Computed values

DFT-r2SCAN gives NiFe3Sb12 in R-3 a bulk resistivity times mean free path along the axis where the product is largest of 277 ×10⁻¹⁶ Ω m² and a spin polarization of the current of 7 %. DFT-r2SCAN predicts that Sc3ZnN in Imma has a bulk resistivity times mean free path along the axis where the product is largest of 229 ×10⁻¹⁶ Ω m². DFT-r2SCAN predicts that Al8YLa3 in P3m1 has a bulk resistivity times mean free path along the axis where the product is largest of 19.6 ×10⁻¹⁶ Ω m². r²SCAN+U predicts that Os2CoBa4O12 in R-3m has a bulk resistivity times mean free path along the axis where the product is largest of 140 ×10⁻¹⁶ Ω m² and a spin polarization of the current of -100 %. DFT-r2SCAN predicts that Zr3Sn in Cmcm has a bulk resistivity times mean free path along the axis where the product is largest of 25.8 ×10⁻¹⁶ Ω m². DFT-r2SCAN predicts that Al2Ga4Sr3 in P-6m2 has a bulk resistivity times mean free path along the axis where the product is largest of 42.9 ×10⁻¹⁶ Ω m². DFT-r2SCAN gives MoAs2 (molybdenum diarsenide) in C2/m a bulk resistivity times mean free path along the axis where the product is largest of 46.9 ×10⁻¹⁶ Ω m². DFT-r2SCAN gives SnGa2Ba8 in C2/m a bulk resistivity times mean free path along the axis where the product is largest of 108 ×10⁻¹⁶ Ω m² and a spin polarization of the current of 83 %. DFT-r2SCAN gives LaNb2Ge2 in I4/mmm a bulk resistivity times mean free path along the axis where the product is largest of 61.4 ×10⁻¹⁶ Ω m². DFT-r2SCAN gives Al4GaZn3Ca2 in P-4m2 a bulk resistivity times mean free path along the axis where the product is largest of 21.5 ×10⁻¹⁶ Ω m². r²SCAN+rVV10 predicts that La4Se3S in Cmmm has a bulk resistivity times mean free path along the axis where the product is largest of 23.1 ×10⁻¹⁶ Ω m². DFT-r2SCAN predicts that PtY6P2S3 in C2/m has a bulk resistivity times mean free path along the axis where the product is largest of 41.0 ×10⁻¹⁶ Ω m². DFT-r2SCAN predicts that Al4CuNi2Co in R-3m has a bulk resistivity times mean free path along the axis where the product is largest of 37.6 ×10⁻¹⁶ Ω m². DFT-r2SCAN gives GaRhMg2Ba in P4/mmm a bulk resistivity times mean free path along the axis where the product is largest of 37.5 ×10⁻¹⁶ Ω m² and a spin polarization of the current of 21 %. DFT-r2SCAN predicts that Sr2PdZnAl6 in R-3 has a bulk resistivity times mean free path along the axis where the product is largest of 36.9 ×10⁻¹⁶ Ω m². DFT-r2SCAN gives SnSc6Se3S2 in C2/m a bulk resistivity times mean free path along the axis where the product is largest of 48.2 ×10⁻¹⁶ Ω m².